Computed values

RPBE on rescaled r2SCAN geometries predicts that a bromine interstitial defect (Br$_\text{i}$) in ruthenium metal (Ru) [P6$_{3}$/mmc, #194] (under 1 bar each of HBr and H2, if no compound forms) (remark: not checked against measurements; the small cell strains the interstitial, raising its energy) has a log10 of the solubility in Br atoms per host atom (100 °C) of -138.4, a log10 of the solubility in Br atoms per host atom (400 °C) of -79.2 and a log10 of the solubility in Br atoms per host atom (800 °C) of -51.7.